Simulation summary

RPBE predicts that the (001) surface of Sr2Nb5O9 [P4/mmm] has a N adsorption energy (RPBE) of -1.03 eV. RPBE predicts that Ca2ZnGa3 [Cm] has a N adsorption energy (RPBE) of -0.13 eV. RPBE gives the (103) surface of ZrMoMn [Imma] a N adsorption energy (RPBE) of -1.81 eV. RPBE predicts that the (210) surface of TiCuSi [Pnma, #62] has a N adsorption energy (RPBE) of -1.24 eV. RPBE predicts that the (20$\bar{1}$) surface of Ti$_{8}$C$_{4}$O$_{3}$ [C2/m, #12] has a N adsorption energy (RPBE) of -2.70 eV. RPBE predicts that the (10$\bar{1}$10) surface of Ti$_{5}$CN$_{4}$ [R$\bar{3}$m, #166] has a N adsorption energy (RPBE) of 0.16 eV. RPBE gives the (10$\bar{1}$) surface of Fe$_{3}$Al$_{3}$Sn$_{2}$ [P$\bar{1}$, #2] (slab: large) a N adsorption energy (RPBE) of -0.48 eV, an O adsorption energy (RPBE) of -1.02 eV and a RPBE adsorption energy difference E$_{ads}$(N) − E$_{ads}$(O) of 0.547 eV. RPBE gives the (10$\bar{1}$0) surface of LuOs$_{3}$B$_{2}$ [P6/mmm, #191] a N adsorption energy (RPBE) of -1.65 eV. RPBE predicts that Ta3SnC [Cmcm] (remark: −1.82 eV on another face) has a N adsorption energy (RPBE) of -3.05 eV. RPBE predicts that the (01$\bar{1}$2) surface of Ti$_{8}$C$_{5}$ [R$\bar{3}$m, #166] has a N adsorption energy (RPBE) of -3.49 eV. RPBE predicts that Ti6GaSi [P-6m2] (remark: −3.58 eV on another face) has a N adsorption energy (RPBE) of -2.55 eV. RPBE predicts that the (111) surface of BaPt2 [Fd-3m] has a N adsorption energy (RPBE) of 0.13 eV. RPBE predicts that the (001) surface of MgZr$_{4}$N$_{5}$ [I4/m, #87] has a N adsorption energy (RPBE) of 0.96 eV. RPBE gives the (100) surface of Y3InO [Pm-3m] a N adsorption energy (RPBE) of -2.90 eV. RPBE predicts that the (11$\bar{2}$1) surface of Hf$_{3}$Cu$_{4}$Ge$_{2}$ [P$\bar{6}$2m, #189] has a N adsorption energy (RPBE) of -1.68 eV. RPBE gives orthorhombic NdCo2Ga3(100) surface [Cmcm, No. 63] (remark: relaxed again to a c axis 7% longer than its try's) a N adsorption energy (RPBE) of -0.81 eV.